At the LDA level, Be-Sn co-doped wurtzite AlN with 4.17% Be and 4.17% Sn on the cation sites (zero stress, single Al<sub>44</sub>Be<sub>2</sub>Sn<sub>2</sub>N<sub>48</sub> SQS, monodomain state) (remark: not checked against measurements) shows a 33 component of the piezoelectric stress tensor e of 1.63 C m⁻², a 31 component of the piezoelectric stress tensor e of -0.65 C m⁻², a 15 component of the piezoelectric stress tensor e of -0.36 C m⁻² and an e31,f of -1.15 C m⁻².
At the GGA-PBEsol level, a pseudomorphic Pt film on Ta(100) (remark: the same calculation in r2SCAN+rVV10 missed its lab check on wetting; the program warned about an electronic state) shows a mean adatom binding energy in the first ML, gas-phase atom reference (positive = bound) of 8.11 eV.
At the HSE06-D3(BJ)//r²SCAN+rVV10 level, tetrakis(dimethylamido)hafnium adsorbed on a full inhibitor layer of (dimethylamino)trimethylsilane (bound by SiMe3(NMe2) + H* → SiC3H9* + C2H7N; 2.0 per nm²), less one molecule per cell, on β-Si<sub>3</sub>N<sub>4</sub>(0001) with 6.0 OH/nm² and 6.0 NH/nm² (1.50 nm² surface unit cell) (remark: not checked against measurements; the slab has a lower form) shows a molecular E<sub>ads</sub>, negative for exothermic adsorption of -1.36 eV.
At the transition-state theory on r²SCAN+rVV10 level, tricarbonyl(cycloheptatriene)molybdenum adsorbed on a full inhibitor layer of 3-hexyne (bound by hexyne → C6H9* + ½ H2; 3.3 per nm²) on bare Mo(110) surface (1.54 nm² surface unit cell) (remark: not checked against measurements; with estimated vibrations) shows an Arrhenius activation energy of molecular desorption at 250 °C of 0.58 eV, a lg(A/s⁻¹) for desorption of the undissociated molecule, T = 250 °C of 17.9, a log10 of the molecular desorption rate constant in s⁻¹ at 150 °C of 11.0 and a log10 of the molecular desorption rate constant in s⁻¹ at 250 °C of 12.3.
According to LC-ωPBE, a Si DB backed by three O atoms near the Si(001)/SiO<sub>2</sub> interface (3.1 Å into the amorphous SiO2 from interface 1, total charge 0, reaction: Si• + H2 → Si-H + H) (remark: one path at one site in one model; the same calculation in HSE06 missed its lab check) has an initial-state energy relative to the isolated neutral dangling bond and gas-phase H<sub>2</sub> of 0.01 eV, a transition-state energy, E<sub>TS</sub>, with the bare neutral dangling bond and H<sub>2</sub> in the gas phase as the energy zero of 0.54 eV and a reaction energy for infinitely separated reactants and products of 0.21 eV.
According to GGA-PBEsol, diffusion of Pd through the fcc Au lattice (remark: the same calculation in r2SCAN missed its lab check) has a diffusion activation energy Q, including any defect formation of 1.75 eV.
At the r²SCAN+rVV10 level, the reaction H* + H* → H2(g) (recombinative desorption) at the two atoms of one dimer (Si-H and Ge-H) on otherwise chlorine-terminated Si(001) 2x1 surface (surface cell area 2.36 nm²) (remark: not checked against measurements; other bonds change too; the surface rearranged as it relaxed) shows a ΔE to the non-interacting products (reaction energy) of 1.88 eV, a surface reaction energy excluding product desorption of 1.79 eV and an energy cost of desorbing the gaseous product from the surface of 0.09 eV.
According to RPBE//r²SCAN+rVV10, the reaction O-H* + Ti(OiPr)4 → O-Ti(OiPr)3* + iPrOH (first ligand exchange) on hydroxylated α-Al<sub>2</sub>O<sub>3</sub>(0001) surface (15.3 bridging OH nm⁻²) (surface cell area 1.37 nm²) (remark: not checked against measurements) has an adsorption energy before reaction, E(adsorbed) − E(separated) of 0.87 eV, an energy change on going from the separated reactants to the separated products of 0.82 eV, an energy change from the separated reactants to the separated products, at the energetically preferred site found of 0.51 eV, an E<sub>rxn</sub> with the gaseous product still adsorbed, relative to the separated reactants of 0.91 eV and an energy cost of desorbing the gaseous product from the surface of -0.09 eV.
According to RPBE//r²SCAN+rVV10, the reaction Si* + F* + HNMe2(g) → Si(NMe2)* + HF(g) at a top Si atom (originally bonded to 3 O and 1 F) on SiO<sub>2</sub>(101) (α-cristobalite) with 4.9 F nm⁻² (surface unit cell of 1.63 nm²) (remark: not checked against measurements) has a reaction energy of ligand uptake of 1.00 eV.
According to DD-PBE0, F on O's site in amorphous In-Ga-Zn oxide (In:Ga:Zn = 1:1:4) (remark: a learned potential made the glass; not checked against measurements; the sites that gave a value needn't be typical) has a site-to-site standard deviation of the oxygen vacancy filling energy (from ½F<sub>2</sub>, charge 0 → +1, E<sub>F</sub> at the conduction band minimum) of 0.30 eV and a site-to-site standard deviation of the oxygen vacancy filling energy (from ½F<sub>2</sub>, charge +2 → +1, E<sub>F</sub> at the conduction band minimum) of 0.19 eV.
At the HSE06 on r²SCAN+rVV10 geometries level, Al,Ta co-doped antipolar orthorhombic Pbca Hf<sub>0.5</sub>Zr<sub>0.5</sub>O<sub>2</sub> with 3.12% Al and 3.12% Ta on the cation sites (zero pressure, one Hf<sub>15</sub>Zr<sub>15</sub>AlTaO<sub>64</sub> SQS) (remark: not checked against measurements) shows a calculated bandgap energy (counting any defect levels) of 5.26 eV.
According to harmonic transition-state theory on RPBE//rev-vdW-DF2, the reaction cyclo[CH2CH2CH2CHCH]* → cyclo[CH2CH2CHCHCH]* + H* on W(110) has a 200 °C forward rate constant, log10(k/s⁻¹) of 8.3, a 300 °C forward rate constant, log10(k/s⁻¹) of 9.1, a 400 °C forward rate constant, log10(k/s⁻¹) of 9.7, a 300 °C reverse rate constant per site at unit coverages, log10(k/s⁻¹) of 7.0 and a log10 of the fraction of gas-phase collisions with the surface that lead to reaction at 300 °C of -2.7.
According to rev-vdW-DF2, SiCl<sub>3</sub>N(CH<sub>3</sub>)<sub>2</sub>* → SiCl<sub>2</sub>N(CH<sub>3</sub>)<sub>2</sub>* + Cl* on the Si-terminated NiSi<sub>2</sub>(111) surface (remark: this method missed its lab check) has a reaction barrier measured from the adsorbed reactant of 0.78 eV and a saddle-point energy with respect to the gaseous reactant of 0.17 eV.
According to harmonic transition-state theory on RPBE//rev-vdW-DF2, SiCl<sub>2</sub>F<sub>2</sub>* → SiCl<sub>2</sub>F* + F* on the Si-terminated TaSi<sub>2</sub>(10-12) surface (remark: the saddle is mainly another motion than the bond's breaking; the reactant is unbound in this method, so this means little) has a 200 °C forward rate constant, log10(k/s⁻¹) of 2.7, a 300 °C forward rate constant, log10(k/s⁻¹) of 4.3 and a 400 °C forward rate constant, log10(k/s⁻¹) of 5.4.
According to LAK on r²SCAN geometries, the metal with the most spin at an O vacancy (charge +1) in low-density a-InGaZnO<sub>4</sub> model with ρ = 4.75 g·cm⁻³ (remark: not checked against measurements; a learned potential made the glass; the isotropic part lacks core polarization; such forms are almost never the stable ones) has an isotropic ⁶⁹Ga hyperfine coupling (mean over 11 sites where that is Ga) of 1531 MHz, an isotropic ⁶⁹Ga hyperfine coupling (lowest of 11 sites where that is Ga) of 914 MHz, an isotropic ⁶⁹Ga hyperfine coupling (highest of 11 sites where that is Ga) of 3031 MHz and a scatter (1σ) of the isotropic ⁶⁹Ga hyperfine coupling (over 11 sites where that is Ga) of 704 MHz.
At the r²SCAN level, hydrogen interstitial defect in amorphous In-Ga-Zn oxide of metal composition In:Ga:Zn = 2:1:1 (defect charge -1, hydroxyl bridging Ga and In via its O, with bonds of 1.84 and 2.12 Å respectively, H to next O 1.49 Å) (remark: a learned potential made the glass; this method's wavenumbers just missed their lab check) shows an O-H stretching vibration wavenumber without anharmonic correction of 2653 1/cm, an O-H bond length of 1.018 Å and a net charge on H by Bader partitioning of 0.64 e.
At the GGA-PBEsol level, perovskite PbHfO3 (stress-free, space group R3c, pseudocubic axes a ≤ b ≤ c, single domain at 0 K and fixed strain) (remark: not checked against measurements; the cell is polar, so this may be a frozen ferroelectric's response) shows a lowest principal static dielectric constant of 49.8, an intermediate principal static dielectric constant of 87.1 and a maximum principal static relative permittivity of 88.1.
At the one-shot HSE06 on r²SCAN+rVV10 orbitals and geometries level, a free-standing (111) film of 5 cation layers cut from polar orthorhombic (Pca21) Hf0.5Zr0.5O2 (polar axis c, Hf and Zr in alternate planes, with 2 × (OH⁻ added on the positive face and H⁺ added on the negative face) per 45 Å² cell) (remark: not checked against measurements; includes the effect of the field from its faces' net charge; it may have no barrier to the lower form; only metastable) shows a surface excess energy per unit area relative to the parent crystal and gaseous H<sub>2</sub>O at 0 K, averaged over both sides of 0.799 J/m2, a ΔE vs. bulk m-phase (P21/c) and free H<sub>2</sub>O at 0 K of 292.4 meV per cation and an E(products) − E(reactants) per pair of charges put on the faces when the bare slab takes up H<sub>2</sub>O of -1.407 eV.
According to G₀W₀@r²SCAN + r²SCAN+rVV10 relaxation energies, the Si interstitial in GeAsSe [Pnna] (remark: a lower state may be missing; not converged with the cell's size; not checked against measurements) has a transition level ε(+/2+) measured from the VBM of 0.77 eV.
At the LAK on r²SCAN geometries level, an In atom (bonded to 5 O; 3.44 Å from the defect) at interstitial H (charge -1; as H on metal; nearest metals In at 1.8 Å, In at 1.9 Å, In at 3.2 Å, In at 3.3 Å and In at 3.4 Å) in amorphous In<sub>2</sub>O<sub>3</sub> (remark: such values missed their lab check, which had only other elements; a learned potential made the glass; usually not the lowest form at this charge; includes a lasting rearrangement of the glass) shows a C_Q(¹¹⁵In) of -217 MHz.
According to RPBE on rescaled r²SCAN geometries, RuAl [Pm-3m] (remark: not checked against measurements) has a bulk ballistic conductance per unit area along [111] at 300 K of 1.35 ×10¹⁵ S/m².
According to RPBE//rev-vdW-DF2, the reaction CH3C(CH2)N* → CH3CN* + CH2* on Ni/Si-terminated NiSi(111) (remark: not checked against measurements) has a reaction energy with each species adsorbed separately of 0.21 eV.
According to r²SCAN-D4//ωB97X-D3(BJ), the post-reaction complex of the ligand exchange MoOF<sub>4</sub> + SiH<sub>2</sub>Cl<sub>2</sub> → MoOClF<sub>3</sub> + SiH<sub>2</sub>ClF in the gas phase (spin multiplicity 1) (remark: not checked against measurements) has an enthalpy at 298 K with respect to the infinitely separated reactants of -54.7 kJ/mol.
According to r²SCAN+rVV10, a C atom (bonded to 3 H and Si; one of 3 alike) of intact adsorbed SiMe3(NMe2) on pristine Al(111) (θ = 0.91 nm⁻²) has a C–H bond length of 1.09 Å, a C–Si bond length of 1.86 Å and a Δz above the uppermost heavy atom of the adsorbate-free surface of 3.8 Å.